{"compound": "Ni₃Rb₂S₄", "space_group": "#69", "method": "r2SCAN+rVV10 with independent particles and HSE06's gap", "independent-particle electronic dielectric constant": 5.81, "difference in optical absorption threshold between polarizations [eV]": 0.72, "theoretical maximum solar cell efficiency for a film 500 nm thick [%]": 8.1, "optical absorption coefficient α at 589 nm [per μm]": 0.00}
{"compound": "bismuth sulfochloride (BiSCl)", "space_group": "#62", "method": "r2SCAN+rVV10 with independent particles and r2SCAN+rVV10's gap", "independent-particle electronic dielectric constant": 7.54, "difference in optical absorption threshold between polarizations [eV]": 0.20}
{"compound": "BaLiSb", "space_group": "#194", "method": "r2SCAN+rVV10 with independent particles and G0W0's gap", "independent-particle electronic dielectric constant": 7.78, "difference in optical absorption threshold between polarizations [eV]": 0.51, "theoretical maximum solar cell efficiency for a film 500 nm thick [%]": 21.7, "optical absorption coefficient α at 1064 nm [per μm]": 0.00}
{"compound": "KNa2Au3H9", "space_group": "I4/mmm", "method": "an independent-particle absorption spectrum (r2SCAN, shifted to HSE06's gap)", "independent-particle electronic dielectric constant": 10.90, "independent-particle birefringence Δn in the long-wavelength limit": 1.118, "static refractive index in the independent-particle approximation": 3.30, "difference in optical absorption threshold between polarizations [eV]": 0.84, "theoretical offset of the absorption edge above Eg [eV]": 0.07}
{"compound": "NbRbSeS₂", "space_group": "#36", "system": "gap: HSE06, wavelength: 589, thickness: 500", "method": "r2SCAN with independent particles and HSE06's gap", "independent-particle electronic dielectric constant": 7.58}
{"compound": "GaCdPS", "space_group": "#160", "method": "an independent-particle absorption spectrum (r2SCAN, shifted to HSE06's gap)", "independent-particle electronic dielectric constant": 7.11, "independent-particle birefringence Δn in the long-wavelength limit": 0.011, "static refractive index in the independent-particle approximation": 2.67, "difference in optical absorption threshold between polarizations [eV]": 0.29, "theoretical offset of the absorption edge above Eg [eV]": 0.06}
{"compound": "SnCaTe₂", "space_group": "#123", "system": "gap: own, wavelength: 589, thickness: 500", "method": "r2SCAN+rVV10 with independent particles and r2SCAN+rVV10's gap", "independent-particle electronic dielectric constant": 22.47}
{"compound": "NaReP2", "space_group": "P63/mmc", "method": "r2SCAN+rVV10 with independent particles and G0W0's gap", "independent-particle electronic dielectric constant": 13.11, "difference in optical absorption threshold between polarizations [eV]": 0.62, "theoretical maximum solar cell efficiency for a film 500 nm thick [%]": 31.4, "optical absorption coefficient α at 1064 nm [per μm]": 0.00}
{"compound": "Mg₂Li₄ON₂", "space_group": "#156", "method": "r2SCAN+rVV10 with independent particles and HSE06's gap", "independent-particle electronic dielectric constant": 3.99, "difference in optical absorption threshold between polarizations [eV]": 1.17, "theoretical maximum solar cell efficiency for a film 500 nm thick [%]": 12.9, "optical absorption coefficient α at 589 nm [per μm]": 0.00}
{"compound": "LuLiC", "space_group": "#216", "method": "r2SCAN+D4 with independent particles and r2SCAN+D4's gap", "independent-particle electronic dielectric constant": 10.31, "difference in optical absorption threshold between polarizations [eV]": 0.00}
{"compound": "Sr3SnCl8", "space_group": "I4/mmm", "method": "r2SCAN+rVV10 with independent particles and HSE06's gap", "independent-particle electronic dielectric constant": 3.40, "V-number": 27.0, "difference in optical absorption threshold between polarizations [eV]": 0.28, "theoretical maximum solar cell efficiency for a film 500 nm thick [%]": 0.0, "optical absorption coefficient α at 589 nm [per μm]": 0.00}
{"compound": "ZnNa₂NCl", "space_group": "#123", "method": "r2SCAN+rVV10 with independent particles and HSE06's gap", "independent-particle electronic dielectric constant": 3.66, "difference in optical absorption threshold between polarizations [eV]": 0.20, "theoretical maximum solar cell efficiency for a film 500 nm thick [%]": 0.6, "optical absorption coefficient α at 589 nm [per μm]": 0.00}